When an In atom (with a share of the trapped electrons; neighbours O at 2.05, 2.16, 2.27 and 2.29 Å; nearest metal Ga at 2.57 Å; 3.15 Å from the defect) at interstitial H (charge -1; as a hydroxyl; nearest metals Ga at 2.3 Å, Zn at 2.5 Å, Zn at 2.8 Å, Ga at 2.9 Å and In at 2.9 Å) in amorphous InGaZnO_x (In/Ga/Zn molar ratio 2/3/1) is calculated with r2SCAN (remark: a learned potential made the glass; it may ionize in a larger cell; metals trap two of the electrons, and in HSE06 such forms are almost never as stable as charge +1), the gain of s electrons in the atom's sphere (relative to the same atom without the defect) is 0.17. When the Ge–La complex (GeAl–LaAl) in corundum (Al2O3) (charge +2, spin 1/2, about C1 symmetry, nucleus: La with 11 O at 2.13 to 3.04 Å, part of the defect, 4.13 Å from the atom with the most spin) is calculated with r2SCAN on HSE06 geometries, the net spin on the atom (in its Voronoi cell) is 0.034 electrons.